First-principles data

formula & space group & method & largest site-resolved magnetic moment [μB] & magnetic polarization J [T] & abs(P(E$_F$)) [%] & magnetic energy difference ΔE = E$_{other}$ − E$_{FM}$ (lowest-energy other order) [meV per magnetic atom] \\
\hline
MnCoAl & P42/mnm & r2SCAN & 3.51 & 0.00 & 0.00 & -77 \\